DFT results

Q: What does PBEsol on r2SCAN+rVV10 geometries give for La-doped anatase TiO2 with 1 La on the Ti sublattice and 1 Li at interstitial sites per 16 f.u. (space group P1, fully optimized lattice, most stable atomic arrangement found, axes referred to ideal anatase with a ≤ b) (remark: not checked against measurements)?
A: The mean Born effective charge of La along a is 4.45 e, the mean Born effective charge of La along b is 4.54 e, the mean Born effective charge of La along c is 4.66 e, the mean Born effective charge of Ti along a is 6.20 e, the mean Born effective charge of Ti along b is 6.15 e and the mean Born effective charge of Ti along c is 5.45 e.